We ran BEEF-vdW on the (101̄0) facet of Al₆FeSi₂ (P6̄2m) (11.5 Å slab) and found that its work function Φ is 4.08 eV.

We ran optPBE-vdW on CdZnCu₂Pt₄Sc₈ (P2/m) (remark: doubtful: it includes the strain energy of another functional's geometry) and found that its ΔH_f is -0.82 eV per atom.